| Formula | Symmetry | System | Method | Remark | Result |
|---|---|---|---|---|---|
| InGaZnO4 (amorphous) | - | Ga atom (neighbours O at 1.79, 1.83 and 1.88 Å; nearest metal Zn at 2.91 Å; 1.81 Å from the defect) at an O vacancy (charge +1; the missing O was bonded to 1 In, 1 Ga and 1 Zn; nearest metals Ga at 1.8 Å, In at 2.1 Å, Zn at 2.7 Å, Zn at 3.0 Å and Ga at 3.4 Å) | LAK on r2SCAN geometries | not checked against measurements; a learned potential made the glass; the isotropic part lacks core polarization; this form is never the stable one in HSE06 | ⁶⁹Ga isotropic hyperfine coupling constant 792 MHz; smallest-magnitude principal value of the ⁶⁹Ga hyperfine tensor 744 MHz; intermediate-magnitude principal value of the ⁶⁹Ga hyperfine tensor 749 MHz; largest-magnitude principal value of the ⁶⁹Ga hyperfine tensor 882 MHz |
| hydroxylated wurtzite ZnO(0001) (5.6 bridging OH/nm²) | - | S atom (in C2H5S; bonded to C, and to Zn of the surface; accepting an H bond from O) of reacted EtSH (split into C2H5S (on Zn) and H (on O)), θ = 0.92 nm⁻² | PBEsol ΔSCF on r2SCAN+rVV10 geometries | its lab check passed, but had no case like this; the slab has an unscreened polarization field; the slab's own field lowers the top's lines by roughly 0.2 eV against the substrate's; other products may be lower | S 2p3/2 core-level binding energy (CLBE, from the surface's pre-adsorption vacuum level, aligned to one measured peak) 165.15 eV |
| reaction in water with reactants SiF2(OSiH3)2 and H2SO4 and products SiF2(OSiH3)(OS(O)2(OH)) and SiH3(OH) | - | undissociated species, c = 1 mol/L, pure H2O as implicit solvent only | ωB97M-V/C-PCM//B3LYP-D4 | checked against only a few measurements | Gibbs free energy change for the reaction at 25 °C 41.4 kJ mol⁻¹ |
| reaction SiOCH(CH2N(CH3)2)(CH3)* → dmap* + Si* on Ni(111) | - | dmap: 1-dimethylamino-2-propoxide | rev-vdW-DF2 | not checked against measurements | energy of reaction with all species adsorbed separately 0.44 eV |
| rock salt Al0.83Sc0.17N with Y on 16.7% of the cation sites | - | stress-free, one quasi-random Al32Sc8Y8N48 cell | DFT (r2SCAN) | the same calculation in r2SCAN+rVV10 missed its lab check | ΔE vs. wurtzite (B4) 249.5 meV per formula unit |
| H_S in free-standing monolayer 1T-HfS2 | - | - | rev-vdW-DF2 | depends on the cell's size; a lower bound, as the guest's own compounds aren't counted; not checked against measurements | neutral-state formation energy, Hf-rich, relative to H2 gas for H 0.06 eV; neutral-state formation energy, S-rich, relative to H2 gas for H 2.42 eV |
| 4H-SiC | P63mc, no. 186 | interstitial hydrogen neighboring interstitial oxygen, 4H polytype, charge +1, Cs symmetry, local vibrational mode: the 6th highest of 7, in a phonon gap | DFT (r2SCAN) | - | fractional contribution of a nearby silicon atom to the kinetic energy of the mode (lesser of 2 such contributions) 0.02; vibration angle of the defect's O atom with respect to the c-axis 41 deg |
| β-Si3N4(0001) with 6.0 NH2 and 6.0 NH per nm² | - | band of the N-H stretch of hydrogen-bonded NH2 bonded to two Si (the lower in wavenumber of 2 such; one mode per cell) at the reacting site after the step N-H* + MoF6 → N-MoF5* + HF, 1.5 nm² cell | DFT (PBEsol) | the product may have lower forms | mean length of the bonds involved in the stretch 1.078 Å |
| an isolated pair of neutral K and Ba atoms | - | lowest electronic state found, relative to the separate atoms | scalar-relativistic MP2 | not checked against measurements | potential energy of interaction with the atoms 1.5 Å apart 36.91 eV; potential energy of interaction with the atoms 1.6 Å apart 27.05 eV; potential energy of interaction with the atoms 1.8 Å apart 15.18 eV; potential energy of interaction with the atoms 2 Å apart 8.708 eV; potential energy of interaction with the atoms 2.2 Å apart 5.314 eV; potential energy of interaction with the atoms 2.4 Å apart 3.493 eV |
| SiF4 on Si-terminated h-MoSi2(10-11) | - | - | r2SCAN+rVV10//rev-vdW-DF2 | the same calculation in rev-vdW-DF2 missed its lab check on binding energies | G_ads (harmonic), 10 Pa, 200 °C 0.81 eV; G_ads (harmonic), 10 Pa, 300 °C 1.02 eV; G_ads (harmonic), 10 Pa, 400 °C 1.23 eV |
| Ru | Fm-3m, no. 225 | Li substituting for Ru at an intrinsic stacking fault (ISF) on (111), with respect to the same site in the bulk | r2SCAN (VASP) | not checked against measurements | relative energy of the site with local hexagonal stacking at a distance of 1.1 Å from the middle of the fault 0.170 eV; relative energy of the site with local cubic stacking at a distance of 3.2 Å from the middle of the fault -0.002 eV; relative energy of the site with local cubic stacking at a distance of 5.4 Å from the middle of the fault -0.103 eV; relative energy of the site with local cubic stacking at a distance of 9.8 Å from the middle of the fault -0.019 eV |
| gas-phase DEA reaction SnH2(CO) + e⁻ → SnH(CO) + H⁻ | - | - | PBE0-D3(BJ)//ωB97X-D3(BJ) | not checked against measurements | thermochemical threshold at 0 K 1.79 eV |